{"compound": "Mg2GeO4", "space_group": "I-42d", "method": "r²SCAN+D3(BJ)-ATM", "max. Γ phonon freq. (computed cell) [1/cm]": 785.7}